Calculated properties

According to LAK on r2SCAN geometries, a Ga atom (neighbours O at 1.82, 1.84 and 1.87 Å; H at 1.62 Å; nearest metal Ga at 3.06 Å; 1.62 Å from the defect) at an O vacancy holding two H (charge +2; as one H on metal and a hydroxyl; the missing O was bonded to 3 In and 1 Ga; nearest metals Ga at 1.9 Å, In at 2.3 Å, In at 2.4 Å, In at 2.6 Å and In at 3.5 Å) in a-InGaZnO4 at a low density of 5.53 g/cm³ (remark: such values missed their lab check; a learned potential made the glass; includes a lasting rearrangement of the glass) has a nuclear quadrupole coupling constant C_Q of ⁷¹Ga of 7.5 MHz and a quadrupolar asymmetry parameter η_Q of 0.50.